Task: estimate the hybrid DFT (HSE06) result for CrMo3 (space group Fm-3m) (at 5 GPa).
Answer: theoretical bandgap energy 0.00 eV

Q: What does DFT (PBEsol) give for orthorhombic CoGdGe3 (space group No. 65)?
A: The softest optical mode frequency at q = 0 (negative if unstable) is 53.88 cm-1.

Task: estimate the DFT (PBEsol) result for orthorhombic Ge3SeTe2 (space group No. 59) (ε_biax = +1% in the (100) plane).
Answer: volume per atom 24.8 Å^3/atom

Q: What does hybrid DFT (HSE06) give for monoclinic ordered Sr2Zn0.5Cd0.5O3 (space group No. 12) (pressure: 6 GPa)?
A: The volume per atom is 14.8 Å^3/atom.